DFT results

According to HSE06, S on O's site in β-Ga2O3 (C2/m) (charge +3, spin 1/2, on the O site with 3 Ga at a mean 1.91 Å, about C1 symmetry, nucleus: Ga with 5 O at 1.88 to 2.03 Å, 2.92 Å from the atom with the most spin) (remark: this charge is never the stable one; the isotropic part lacks core polarization) has a ⁶⁹Ga principal hyperfine coupling constant (smallest in magnitude) of -17.5 MHz, a ⁶⁹Ga A-tensor eigenvalue of intermediate magnitude of -20.6 MHz and a gallium-69 hyperfine parameter along the principal axis of strongest coupling of -20.8 MHz. According to HSE06, the Sc–N complex (Sc<sub>Ga</sub>–N<sub>i</sub>) in wurtzite gallium mononitride (charge 0, spin 1/2, about C1 symmetry, nucleus: Ga with 4 N at 1.93 to 1.96 Å, 4.48 Å from the atom with the most spin) (remark: the isotropic part lacks core polarization) has a ⁶⁹Ga principal hyperfine coupling constant (smallest in magnitude) of 7.45 MHz, a ⁶⁹Ga A-tensor eigenvalue of intermediate magnitude of 7.59 MHz and a gallium-69 hyperfine parameter along the principal axis of strongest coupling of 12.1 MHz.